Simulation summary

Calculations on monoclinic Cd₃SeTe₂ (010) in Cc (film 13.5 angstroms in thickness) with SOGGA (remark: doubtful: it includes the strain energy of another functional's geometry) yield a specific surface energy of 0.30 J/m^2.
With OFR2, we obtain for Sb incorporated on the Pt sublattice (site 1 of 2) in monoclinic Pt₃SnSe₈ in C2/m (on 1 of 6 sublattice sites) (remark: doubtful: it includes the strain energy of another functional's geometry) an energy of substitution of 1.02 eV.
With r2SCAN meta-GGA, we obtain for tetragonal NbRuO₄ (110) in I4₁md (film 4.8 angstroms in thickness) an electron affinity (EA) of 6.22 eV.
With GGA-PBEsol, we obtain for monoclinic Tl₃AsSeS₂ in Cm a heat of formation of -0.28 eV per atom.
Calculations on Ga incorporated on the Al sublattice in cubic AlFeCo₂ in Fm3̄m (on 1 of 8 sublattice sites) with SevenNet-l3i5 (machine-learned potential) yield an energy of substitution of 0.60 eV.
With MS0, we obtain for neutral Sn on the Au site (next to 1 Au, 1 In and 6 Sn) in trigonal Sn₃In₃Au₃Pd in P3m1 (30-atom host supercell) (remark: doubtful) a density of states N(E) averaged over approximately EF ± 0.4 eV of 0.362 states/eV per atom.
With EAM (force field), we obtain for tetragonal Ni₃Ta₂ in P4/nmm (remark: doubtful: it relaxed to a cell whose proportions differ from the given one's by over 8%) an atomic volume of 13.3 Å^3/atom.
Calculations on tetragonal Hg₂CdTe₃ in I4̄m2 with PET-OMAD-S (machine-learned potential) yield a heat of formation of -0.21 eV per atom.